DFT results

DFT (r2SCAN) gives MgSiSe3 (C2/c) a mean first-shell distance at the Se site of 2.286 Å. DFT (r2SCAN) predicts that monoclinic Ta2Se5 (C2/c) has a mean first-shell distance at the Se site of 2.600 Å. HSE06+D3 predicts that C6H9N3Se2 (P21) has a mean first-shell distance at the Se site of 1.815 Å. DFT (r2SCAN) predicts that monoclinic Bi4SnSe4 (C2/m) has a mean first-shell distance at the Se site of 3.028 Å. hybrid DFT (HSE06) gives Ge2Se5 (C2/m) a mean first-shell distance at the Se site of 2.658 Å. r2SCAN+D3(BJ) predicts that monoclinic Nb2Sn3Se10 (C2/m) has a mean first-shell distance at the Se site of 2.671 Å. hybrid DFT (HSE06) predicts that monoclinic CaWSe4 (P2/c) has a mean first-shell distance at the Se site of 2.712 Å. HSE06+D3 gives monoclinic P2TeSe8 (C2/m) a mean first-shell distance at the Se site of 2.246 Å.